Calculated properties

1. clean beta-phase Ga₂O₃(010) substrate after HF adsorption, coverage 0.73 per nm², reacted: split into F (on Ga) and H (on O), 1 F-H bond opened: r²SCAN+rVV10 (remark: the surface is metastable, as it has a lower form) shortest interfacial F-Ga bond, adsorbate F to substrate Ga 1.89 Å, shortest interfacial H-O bond, adsorbate H to substrate O 0.96 Å